{"compound": "ordered Hf0.5Zr0.5O2", "space_group": "#7", "system": "Ti_Hf-Al_Zr, polar orthorhombic phase, Hf and Zr in alternate (001) planes, charge 0, spin 1/2, about C1 symmetry, nucleus: Zr with 7 O at 2.03 to 2.30 Å, 3.69 Å from the atom with the most spin", "method": "HSE06 hybrid DFT", "remark": "a lower, rearranged state exists; the sign means little, as η is near 1", "e²qQ/h (⁹¹Zr) [MHz]": 20.5, "asymmetry of the EFG tensor": 0.91}
{"compound": "monoclinic ZrO2", "space_group": "P21/c", "system": "Cl on O's site next to Nb on Zr's site, charge +1, spin 1/2, on the O site with 3 Zr at a mean 2.09 Å, about C1 symmetry, nucleus: Zr with 7 O at 2.04 to 2.26 Å, 3.35 Å from the atom with the most spin", "method": "DD-PBE0 on HSE06 geometries", "remark": "not checked against measurements", "e²qQ/h (⁹¹Zr) [MHz]": -28.1}